| Formula | Space group | Theory | Theoretical bandgap [eV] |
|---|---|---|---|
| MgO$_{2}$Sn | #107 | HSE06@PBE | 2.86 |